- SrMgAgAu (space group R3m): r²SCAN absolute value of the nuclear quadrupole coupling constant of magnesium 12.0 MHz, position of the highest-frequency peak in the magnesium NQR spectrum 3.59 MHz, Vzz at the Ag nucleus 8.44 ×10²¹ V/m², EFG asymmetry (Ag) 0.00
- Ac2SiBr2 (space group P-3m1): r²SCAN+rVV10 Ac 6d orbital occupancy per atom 1.8, Ac 5f orbital occupancy per atom 0.3, band center ε_5f − E_VBM of occupied Ac states -2.26 eV, Si 3p orbital occupancy per atom 3.2, band center ε_3p − E_VBM of occupied Si states -0.53 eV, Br 4p orbital occupancy per atom 5.3